| Formula | Space group | System | Theory | Remark | Result |
|---|---|---|---|---|---|
| AlN(0001), with three F for every four top Al atoms | - | reaction AlCl* + F* + HCl(g) → AlCl2* + HF(g) at a top Al atom (originally bonded to 3 N and 3 F), periodic surface cell, 1.33 nm² in area | ωB97M-V//r2SCAN+rVV10 | not checked against measurements; the polar slab has an unscreened field | energy change on ligand uptake -0.06 eV |
| gas-phase dissociative electron attachment e⁻ + MoO2Cl2(py) → MoO2Cl(py)⁻ + Cl | - | py: pyridine | r2SCAN-D4//ωB97X-D3(BJ) | not checked against measurements | thermochemical onset at 0 K 1.59 eV |
| H2O adsorbed on bare MgO(100) | - | coverage 0.71 per nm², intact | r2SCAN+rVV10 | - | deformation energy of the substrate 0.10 eV; energy cost of distorting the adsorbate from its free geometry to its adsorbed geometry 0.03 eV; interaction energy of the deformed adsorbate and surface -0.78 eV; non-local van der Waals contribution to the adsorption energy -0.10 eV; change in vibrational zero-point energy (ZPE) due to adsorption 0.09 eV; highest adsorbate harmonic frequency 3814 1/cm |
| 4H-SiC(000-1):H surface | - | reaction SiH2Cl2(g) + H* → SiH2Cl* + HCl(g) (exchange with a surface group; the two bonds swap partners) at a surface C atom, simulation box cross-sectional area: 0.98 nm2 | transition-state theory on HSE06-D3(BJ)//r2SCAN+rVV10 with a ωB97M-V cluster correction | not checked against measurements | log10 of the number of barrier crossings per second per free site from the gas at 1 Torr and 1100 °C -6.4; log10 of the number of barrier crossings per second per free site from the gas at 1 Torr and 1350 °C -5.0; log10 of the number of barrier crossings per second per free site from the gas at 1 Torr and 1600 °C -4.0; base-10 log of the elementary-step rate constant, in s⁻¹, from the adsorbed initial state at 1100 °C 2.4 |
| non-crystalline HfO2 layer over a non-crystalline SiO2 underlayer | - | O atom (bonded to 1 H at 0.97 Å and 3 Hf at 2.15 to 2.33 Å; bonded to the added H; 4.4 Å into the amorphous HfO2 from the interface) at interstitial H (charge +1; 4.6 Å into the amorphous HfO2 from the interface) in a stack | r2SCAN ΔSCF on HSE06 geometries | atoms' shifts narrowly missed their lab check; one small model of the interface | ΔBE(O 1s) vs. the interior mean of defect-free amorphous HfO2 2.05 eV |
| reaction Rh(MeCp)(chd)* + O* → Rh(cyclo[CH2CHCHCHCHCH])(MeCp)* + OH* on Rh(211) | - | chd: 1,3-cyclohexadiene | r2SCAN+rVV10//rev-vdW-DF2 | the same calculation in rev-vdW-DF2 missed its lab check; the slab's lower magnetic state isn't used | barrier height from the separately adsorbed reactants 1.30 eV |
| the aqueous cleavage of the Si-O bond of Si(CH3)3-OH (a cluster model of a low-k organosilicate) by HF2⁻ | - | 3 further explicit waters, etchant at 1 mol/L, direct path with no adduct | LC-ωPBE-D3(BJ)/SMD//B3LYP-D4 | this method missed its lab check; the change with temperature is unreliable | log10 of the per-bond transition state theory rate in s⁻¹ at 80 °C in 1 M etchant -0.7 |
| pristine W(110) | - | surface W atom (bonded to H and 10 W, and to C and Ga of the adsorbate; level with the adsorbate-free surface's top heavy atom) beside reacted GaEt3 (split into C4H10Ga (on W) and C2H5 (on W)), adsorbed at a surface density of 0.88 × 10¹⁴ per cm² | r2SCAN+rVV10 | other products may be lower | r(W-H) 2.07 Å; length of the shortest tungsten–tungsten bond 2.69 Å; longest W–W bond length 3.20 Å; W–C(ads) bond length 2.31 Å; W–Ga(ads) bond length 3.01 Å |
| near-interfacial V_O defect containing 2 added F atoms, a-HfO2 on a-In3GaZn2O8 | - | z = 6.4 Å into amorphous In3GaZn2O8, with z = 0 at interface 1 | DFT-r2SCAN | one site in one model; not checked against measurements | total energy gain from adding 2 free F atoms, charge state 0 throughout 8.97 eV |
| splitting of the silicon–hydrogen bond of Si(SiH3)3–H (a cluster mimicking silicon) by H3PO4 dissolved in water | - | 3 additional explicit water molecules, 1 M etchant, direct pathway without adduct formation | r2SCAN-D4/SMD//B3LYP-D4 | this method missed its lab check | activation free energy at 25 °C (largest rise from the reactants or any earlier minimum) 108.8 kJ mol⁻¹; log10 of the per-bond transition state theory rate in s⁻¹ at 25 °C in 1 M etchant -6.3 |
| an O vacancy near the interface of SiO2 on Si0.75Ge0.25(110) strained to Si | - | 0.6 Å into the amorphous SiO2 from interface 2, at a site bonded to 2 Si | DFT-HSE06 | one site in one model; one charge is only metastable; this method missed its lab check; includes rebonding | 1D configuration coordinate offset ΔQ, charge states +1/0 14.4 amu^½ Å |
| Al on Ru's site in a stack of amorphous HfO2 between Ru(0001) electrodes | - | electrode plane in contact with the oxide, interface 1, first shell of 1 Hf + 9 Ru, defect coverage 10.5×10¹³ cm⁻² | DFT-HSE06 | one site in one model; run without spin; a hybrid's energy for a metal is a doubtful reference; not checked against measurements | defect formation energy, Fermi level at that of the electrode, fcc Al and hcp Ru references -1.43 eV |
| gaseous Sc(OMe)2 | - | name: dimethoxoscandium | ωB97M-V//ωB97X-D3(BJ) | - | ΔE for cation relaxation from the neutral equilibrium structure -0.14 eV; ΔE_relax (anion, neutral geometry → anion geometry) -0.03 eV |
| 0.5 ML O(3-fold hollow)/Mo(110)-(2×1) | - | Cl atom (in Cl4Mo; bonded to Mo; one of 2 alike) of reacted MoCl5 (split into Cl4Mo (on Mo and O) and Cl (on Mo)), adsorbed at a surface density of 0.89 × 10¹⁴ per cm² | PBEsol ΔSCF on r2SCAN+rVV10 geometries | its lab check passed, but had no case like this; other products may be lower | binding energy of the Cl 2p3/2 photoemission line (zero at the Fermi level, calibrated using one measured line) 197.71 eV |
| AlAs | F-43m | interstitial He at the intrinsic stacking fault on (111), charge 0 | PBEsol on r2SCAN geometries | not checked against measurements | ΔE_seg, most favourable site in the fault, negative values favouring segregation -0.163 eV |
| conversion of adsorbed CCHCHCHCH(C)O and adsorbed oxygen into adsorbed CCHCCHCH(C)O and adsorbed OH on Ru(10-15) | - | - | harmonic transition-state theory on RPBE//rev-vdW-DF2 | a much lower path may exist | log₁₀(k1/s⁻¹), forward step, per site with θ = 1 for each adsorbed reactant, T = 200 °C -9.1; log₁₀(k1/s⁻¹), forward step, per site with θ = 1 for each adsorbed reactant, T = 300 °C -5.2; log₁₀(k1/s⁻¹), forward step, per site with θ = 1 for each adsorbed reactant, T = 400 °C -2.5; log10(k_rev/s⁻¹) at 300 °C, per site at unit coverages 2.2 |
| gas-phase reaction SiH3Et → SiH2Et + H | - | - | PBE0-D3(BJ) | - | reaction enthalpy for bond cleavage at 298 K 367.3 kJ mol⁻¹; entropy of reaction, ΔS_rxn (T = 298 K, P = 1 bar) 118 J/(mol K) |
| monoclinic zirconia | P2_1/c | Ti at an interstitial site | G0W0 from r2SCAN + r2SCAN relaxation energies | a lower state may be missing; less sure for a partly filled d or f shell; a charge may not be stable; the host's gap may be too narrow; not converged with the cell's size; not checked against measurements | charge-state transition level (0/+) referenced to the VBM 4.54 eV; charge-state transition level (−/0) referenced to the VBM 4.75 eV; charge-state transition level (2−/−) referenced to the VBM 5.15 eV |
| aqueous reaction between the OH⁻ anion and SiH(SiH3)2-H (a cluster analogue of silicon) that breaks the Si–H bond | - | associative pathway, 4 additional explicit waters, etchant concentration 1 mol/L | ωB97M-V/SMD//B3LYP-D4 | this method missed its lab check; in ωB97M-V/SMD it lies below a neighboring minimum, so is no barrier from that side | G_rel of the 3rd TS (H transfer, T = 25 °C, zero at separated reactants) 54.7 kJ mol⁻¹ |
| the gas-phase reaction InCl2(NEtMe) → InHCl2 + MeN=CHMe | - | - | transition-state theory on PBE0-D3(BJ) | not checked against measurements | log10 k∞ (s⁻¹) at 200 °C -3.2; log10 k∞ (s⁻¹) at 300 °C -0.3; log10 k∞ (s⁻¹) at 400 °C 1.8 |
| ZrCp(NMe2)3 adsorbed on hydroxylated bixbyite Y2O3(111), with 3.1 bridging OH per nm² | - | associative (non-dissociative) adsorption at 0.52 nm⁻² | HSE06-D3//r2SCAN+rVV10 | not checked against measurements | adsorption energy, defined as E(adsorbate/surface) − E(surface) − E(free adsorbate) -2.14 eV |
| GaAs (F-43m) with Si on 3.12% of the Ga sites (6.9×10²⁰ cm⁻³) | - | periodic array of neutral dopants, at the undoped r2SCAN lattice, no spin-orbit coupling | HSE06 on r2SCAN geometries | this method missed its lab check; the sampled k-points may miss some valleys | increase in the optical gap ΔEg,opt (undoped host, equal electron density in jellium) 0.771 eV; conductivity effective mass of the undoped host with an equal electron concentration in jellium 0.194 m₀; bare plasma energy of the jellium-doped host at the same electron density 2.21 eV |
| P42/nmc tetragonal HfO2 containing 18.8% titanium on the metal sites | - | fully relaxed Hf26Ti6O64 supercell, one special quasi-random structure | DFT-r2SCAN | the same calculation in r2SCAN+rVV10 missed its lab check; the tetragonal cell is distorted, and is tetragonal only on average | energy difference from the polar Pca2_1 phase, E − E(Pca2_1) 17.6 meV per formula unit |
| bond-breaking step that turns adsorbed Ti(NH2)Br2 into adsorbed Ti(NH)Br2 plus hydrogen adatom on N/Ti-terminated TiN(100) | - | - | optB88-vdW//rev-vdW-DF2 | the same calculation in rev-vdW-DF2 missed its lab check | reaction barrier measured from the adsorbed reactant 1.03 eV |